Simulation summary

MACE-MPA-0 (machine-learned potential) gives LaSc₃O₆ (R-3) (remark: without LO-TO splitting) a highest-frequency Γ mode without LO–TO splitting of 585 1/cm.

WC gives Na2SnBr4 (Cmmm) (remark: without LO-TO splitting) a highest-frequency Γ mode without LO–TO splitting of 196 1/cm.

PET-OMat-S (machine-learned potential) gives Al₅NAs₂Bi₂ (R3m) (remark: without LO-TO splitting) a highest-frequency Γ mode without LO–TO splitting of 670 1/cm.

SevenNet-l3i5 (machine-learned potential) predicts that LuGa₂Al₂ (I4/mmm) (remark: without LO-TO splitting) has a highest-frequency Γ mode without LO–TO splitting of 261 1/cm.

r2SCAN+D3(BJ) predicts that C₁₀F₈ (P2₁/c) (remark: without LO-TO splitting) has a highest-frequency Γ mode without LO–TO splitting of 1686 1/cm.

MACE-MPA-0 (machine-learned potential) predicts that In3PAs2 (Immm) (remark: without LO-TO splitting) has a highest-frequency Γ mode without LO–TO splitting of 190 1/cm.

rigid-ion Morse (force field) gives Ca₄Zr₃O₁₀ (I4/mmm) (remark: without LO-TO splitting) a highest-frequency Γ mode without LO–TO splitting of 940 1/cm.

PET-OMat-S (machine-learned potential) gives RbVBr₆ (F-43m) (remark: without LO-TO splitting) a highest-frequency Γ mode without LO–TO splitting of 218 1/cm.